First-principles data

crystal	case	theory	result
indium monosulfide (InS)	atomically thin sheet, 2L, θ = 180°, S atop In	PBE+D3(BJ)	valence band maximum below the vacuum level 6.11 eV
Ga2SeS	atomically thin sheet, bilayer, parallel stacking, S over Se	PBE+D3(BJ)	interlayer binding energy E_b of the two sheets 0.196 J/m^2